Calculated properties

According to optB88-vdW//r2SCAN+rVV10, the reaction [C2H3O2]* + WCl5 → Cl* + [C2H3O2]WCl4 at a full inhibitor layer of acetic acid (bound by AcOH + OH* → C2H3O2* + H2O; 3.4 per nm²) on amorphous SiO₂ with 4.1×10¹⁴ OH/cm² (1.45 nm² periodic slab model) (remark: not checked against measurements; an unconfirmed saddle; one patch of a glass that a learned potential made; the slab has a lower form) has a TS energy relative to separated reactants of 0.32 eV and a transition-state energy relative to the adsorbed state of 1.65 eV.